Calculated properties

Task: estimate the r2SCAN result for trigonal Mn₂Co₃Si (101̄2) in P3̄m1 (slab: large).
Answer: energy of adsorption of H₂O (r²SCAN meta-GGA) -0.48 eV, energy of adsorption of NH₃ (r²SCAN meta-GGA) -0.82 eV and ΔEad(H₂O) − ΔEad(NH₃) from DFT with r²SCAN 0.339 eV

Task: estimate the r2SCAN+rVV10 result for Laves phase CsBi₂ (111).
Answer: specific surface energy 0.33 J m-2

Task: estimate the r2SCAN result for CuGa7Si8O28 in P1 (no spin).
Answer: volume 10.9 Å3/atom

Q: What does r2SCAN give for tetragonal RbAg₅Se₃ in P4/nbm?
A: The compression modulus is 39 GPa.